r2SCAN+rVV10 predicts that a Sn atom (in Cl2Sn; bonded to 2 Cl, and to Si of the surface) of reacted SnCl4 (split into Cl2Sn (on Ni and Si) and 2 × Cl (on Si)) on bare NiSi (010) substrate (Pnma axes, b < a, c) (0.89 nm⁻² coverage) (remark: the thin slab distorts; the surface is metastable, as it has a lower form; other products may be lower) has a shortest bond length Sn-Cl of 2.60 Å, a longest bond length Sn-Cl of 2.68 Å, a bond length Sn-Si (to the surface) of 2.68 Å and a height above the adsorbate-free surface's top heavy atom of 2.7 Å.